| Compound | Symmetry | Theory | Formation enthalpy [eV atom⁻¹] |
|---|---|---|---|
| Y₃GaAl₃ | Imm2, orthorhombic | DFT (r2SCAN) | -0.55 |